Simulation summary

trigonal CsSc₂Si₂Te₂ in P3̄m1, trigonal was studied in r²SCAN, where its formation energy equals -0.9 eV/atom.
Within r²SCAN, rhombohedral AgPaO₃ in R3̄c, rhombohedral is found to have a density of 8.67 g/cm³ and a cohesive energy of 6.28 eV/atom.
cubic inverse perovskite Ca₃SiO was studied in r²SCAN+rVV10, where its bulk modulus equals 68 GPa.
Within r²SCAN, the (110) tetragonal LiAgAlBS₄ surface in I4̄, tetragonal is found to have a surface energy of 0.8 J/m2.